When cristobalite-type germanium(IV) oxide (No. 92) is calculated with LDA, the ΔH_f is -1.88 eV atom⁻¹. In experiments on GeO2 (phase not stated), the formation enthalpy is -580 kJ/mol, or -2.004 eV/atom (298 K). When Mg3ZnS2Te2 (No. 160) is calculated with PBEsol, the ΔH_f is -0.96 eV atom⁻¹. We ran optPBE-vdW on LiPS (No. 11) and found that its ΔH_f is -0.77 eV atom⁻¹. When K2BaW2O8 (R-3m) is calculated with r2SCAN, the ΔH_f is -2.60 eV atom⁻¹. We ran PBEsol on ZrIn2Ga (No. 123) and found that its N(E) within ~0.2 eV of E_F is 0.393 states/eV per atom, its mean Fermi velocity ⟨v_F⟩ is 6.529 10⁵ m/s, its VRH shear modulus G is 43.69 GPa, its VRH-averaged elastic modulus E is 113.0 GPa, its single-crystal elastic constant C11 is 148.3 GPa and its single-crystal elastic constant C12 is 65.33 GPa. When Ca2Al3InO8 (No. 6) is calculated with r2SCAN+D4 (remark: doubtful), the harmonic average of the effective mass of holes over crystal directions is 1.450 mₑ. When In4GaAsSb4 (No. 160) is calculated with r2SCAN, the N(E) within ~0.2 eV of E_F is 0.036 states/eV per atom. When Zn3Al5 (No. 65) is calculated with HSE06, the mean atomic volume is 16.1 A^3/atom. When In2Al3As4Sb (No. 160) is calculated with PET-OMAD-S (machine-learned potential), the single-crystal elastic constant C44 is 24.37 GPa, the polycrystalline Poisson's ratio ν (Hill average) is 0.291, the Vickers hardness predicted by an empirical model is 4.210 GPa, the longitudinal sound velocity v_l (polycrystalline) is 4.511 km/s, the transverse sound velocity v_t of the polycrystalline aggregate is 2.450 km/s and the θ_D from the mean sound velocity is 274.1 K. When Sc2AgGa3 (No. 156) is calculated with PBEsol, the single-crystal elastic constant C33 is 132.5 GPa, the single-crystal elastic constant C44 is 66.54 GPa, the polycrystalline Poisson's ratio ν (Hill average) is 0.246, the longitudinal sound velocity v_l (polycrystalline) is 5.114 km/s, the transverse sound velocity v_t of the polycrystalline aggregate is 2.967 km/s and the θ_D from the mean sound velocity is 374.9 K. When CuZr2Sb3 (P-4m2) is calculated with PET-OMat-S (machine-learned potential), the lowest optical phonon frequency at Γ (imaginary shown as negative) is 70.67 cm⁻¹. When Ba2AgCuBi2 (No. 187) is calculated with PBEsol, the mean atomic volume is 30.9 A^3/atom. When Cu2PbTe3 (No. 44) is calculated with PBEsol, the lowest optical phonon frequency at Γ (imaginary shown as negative) is 32.62 cm⁻¹. We ran HSE06 on In4P3As (No. 166) and found that its calculated E_g is 0.00 eV. We ran rSCAN on K2PbHfTe4 (No. 10) (remark: doubtful: it includes the strain energy of another functional's geometry) and found that its ΔH_f is -0.99 eV atom⁻¹. When TiNbPt6 (No. 123) is calculated with PET-MAD-S 1.6 (machine-learned potential), the bulk modulus K is 204 GPa. When wurtzite magnesium telluride (-3% uniaxial strain along [11-20], other dimensions held) is calculated with r2SCAN, the energy relative to the unstrained structure is 5.539 meV per atom and the axial stress under uniaxial loading (tensile positive) is -1.782 GPa. We ran DD-r2SCANH on MgZn5CdO7 (No. 8) and found that its calculated E_g is 2.66 eV. We ran PBEsol on Li2ThGeS4 (No. 10) and found that its mean atomic volume is 20.1 A^3/atom. We ran GFN1-xTB (tight binding) on SiSn (No. 51) (+1.2% biaxial strain in the (001) plane) and found that its energy relative to the unstrained structure is 2.035 meV per atom and its mean in-plane normal stress in the tension-positive convention is 1.003 GPa. When Rb2LuBiS4 (P2/m) (at 4 GPa) is calculated with r2SCAN, the lowest optical phonon frequency at Γ (imaginary shown as negative) is 56.64 cm⁻¹. When BaLaAuO4 (No. 107) is calculated with r2SCAN, the density is 7.907 g/cc, the nearest-neighbor distance averaged over all atoms is 2.206 Å, the a-axis length is 3.860 Å, the lattice parameter c is 15.15 Å and the average Au-site bond length (6 nearest neighbors) is 2.271 Å. When LaHgHfBi3 (No. 11) is calculated with r2SCAN, the density is 10.75 g/cc, the nearest-neighbor distance averaged over all atoms is 3.039 Å, the a-axis length is 8.436 Å, the unit-cell edge length b is 4.335 Å, the lattice parameter c is 9.968 Å and the interaxial angle β in the conventional cell is 104.0 degrees. We ran optB86b-vdW on SrCaLa2Rh (No. 123) (remark: doubtful: it includes the strain energy of another functional's geometry) and found that its ΔH_f is -0.25 eV atom⁻¹.